First-principles data

clean (100) facet of the cubic polymorph of TaN (distorted structure), C atom (bonded to 3 H and C; one of 6 alike) of intact adsorbed W(NtBu)2(NMe2)2, adsorbed at an areal density of 0.65/nm² by PBEsol ΔSCF on r²SCAN+rVV10 geometries (remark: its lab check passed, but had no case like this; the thin slab distorts; the surface is metastable, as it has a lower form; the slab is probably too thin, so it may be 0.4 eV off; at best metastable, as a reacted form is lower; a bond of the surface opens; the hole is probably overscreened in this small cell; a charge-transfer final state, so the main line may lie higher) -> core-level C 1s binding energy (from the Fermi level, calibrated to one measured line) 285.83 eV
non-crystalline Al2O3 carrying 7.2 fluorine atoms per nm² of surface, C atom (bonded to 3 C and Pt) of intact adsorbed Pt(MeCp)Me3, adsorbed at an areal density of 0.90/nm² by PBEsol ΔSCF on r²SCAN+rVV10 geometries (remark: its lab check passed, but had no case like this; one small patch, and a learned potential made the glass; the surface is metastable, as it has a lower form) -> core-level C 1s binding energy (from the vacuum level of the adsorbate-free surface, calibrated to one measured line) 291.38 eV
clean silicon (111) surface with its 2×2 adatom–rest-atom reconstruction, C atom (bonded to 3 H and C) of intact adsorbed acetic acid, adsorbed at an areal density of 0.65/nm² by PBEsol ΔSCF on r²SCAN+rVV10 geometries (remark: the real surface's full reconstruction is left out; at best metastable, as a reacted form is lower; a bond of the surface opens) -> core-level C 1s binding energy (from the vacuum level of the adsorbate-free surface, calibrated to one measured line) 289.63 eV
hydroxylated m-HfO2(-111) with terminal and bridging OH coverages of 2.3 and 2.3 nm⁻², C atom (in C5CrO5; bonded to O and Cr; C-O 1.14 Å, C-Cr 1.93 Å; one of 4 alike) of the adsorbed product of the step Cr(CO)6 → Cr(CO)5* + CO, adsorbed at an areal density of 0.76/nm² by r²SCAN ΔSCF on r²SCAN+rVV10 geometries (remark: its lab check passed, but had no case like this; the product may have lower forms; less sure, as electrons probably drifted into a level that the hole pulls down) -> core-level C 1s binding energy (from the vacuum level of the adsorbate-free surface, calibrated to one measured line) 292.37 eV
α-cristobalite SiO2(101) slab with single (Q3) silanols at a coverage of 4.9 nm⁻², C atom (bonded to 2 H, O and C; one of 4 alike) of intact adsorbed Zr(OEt)4, adsorbed at an areal density of 0.61/nm² by PBEsol ΔSCF on r²SCAN+rVV10 geometries (remark: its lab check passed, but had no case like this) -> core-level C 1s binding energy (from the vacuum level of the adsorbate-free surface, calibrated to one measured line) 291.76 eV
bare Ge(100), with buckled dimers (p(2×2)), C atom (bonded to 3 H and S) of intact adsorbed MeSH, coverage 0.78 per nm² by r²SCAN ΔSCF on r²SCAN+rVV10 geometries (remark: its lab check passed, but had no case like this; less sure, as electrons probably drifted into a level that the hole pulls down) -> core-level C 1s binding energy (from the vacuum level of the adsorbate-free surface, calibrated to one measured line) 290.53 eV
ZrO2(-111) (monoclinic, hydroxylated, bridging OH at 4.5 nm⁻²), C atom (bonded to 2 H, C and I) of intact adsorbed EtI, adsorbed at an areal density of 0.75/nm² by PBEsol ΔSCF on r²SCAN+rVV10 geometries (remark: its lab check passed, but had no case like this) -> core-level C 1s binding energy (from the vacuum level of the adsorbate-free surface, calibrated to one measured line) 290.62 eV
pristine tungsten (110) substrate, C atom (bonded to 3 C, and to W of the surface) of intact adsorbed benzaldehyde, adsorbed at an areal density of 0.88/nm² by PBEsol ΔSCF on r²SCAN+rVV10 geometries (remark: its lab check passed, but had no case like this) -> core-level C 1s binding energy (from the Fermi level, calibrated to one measured line) 284.68 eV
bare Cu(111), C atom (bonded to 3 H and O; C-O 1.40 Å) of intact adsorbed Al(OMe)3, coverage 1.14 per nm² by RPBE ΔSCF on r²SCAN+rVV10 geometries (remark: its lab check passed, but had no case like this) -> core-level C 1s binding energy (from the Fermi level, calibrated to one measured line) 285.76 eV
hydroxylated (0001) slab of wurtzite ZnO (bridging OH: 5.6 nm⁻²), C atom (in C4H10AlO; bonded to H, O and 2 C) of the adsorbed product of the step O-H* + AlMe2(OiPr) → O-AlMe(OiPr)* + CH4, adsorbed at an areal density of 0.92/nm² by PBEsol ΔSCF on r²SCAN+rVV10 geometries (remark: its lab check passed, but had no case like this; the slab has an unscreened polarization field; the slab's own field lowers the top's lines by roughly 0.2 eV against the substrate's; the product may have lower forms) -> core-level C 1s binding energy (from the vacuum level of the adsorbate-free surface, calibrated to one measured line) 289.83 eV
bare diamond(100) with an (2×1) reconstruction of symmetric dimers, surface C atom (bonded to 3 C, and to Cl of the adsorbate; 0.1 Å above the adsorbate-free surface's top heavy atom) beside intact adsorbed MoO2Cl2, adsorbed at an areal density of 0.99/nm² by r²SCAN ΔSCF on r²SCAN+rVV10 geometries (remark: its lab check passed, but had no case like this; partly dissociated, with a bond stretched by over 18%) -> core-level C 1s binding energy (from the vacuum level of the adsorbate-free surface, calibrated to one measured line) 291.84 eV, core-level C 1s binding-energy shift (relative to the substrate's own line) 0.89 eV, initial-state part of the C 1s shift (relative to the substrate's own line) 1.03 eV, final-state (screening) part of the C 1s shift (relative to the substrate's own line) -0.14 eV
Si0.5Ge0.5(100)-(2×1), with one H on each dimer atom, C atom (in C2H2; bonded to H and C, and to Ge of the surface) of reacted C2H2 (inserted into a surface Ge-Si bond), coverage 0.82 per nm² by r²SCAN ΔSCF on r²SCAN+rVV10 geometries (remark: one random arrangement of the alloy; other products may be lower; less sure, as electrons probably drifted into a level that the hole pulls down) -> core-level C 1s binding energy (from the vacuum level of the adsorbate-free surface, calibrated to one measured line) 288.49 eV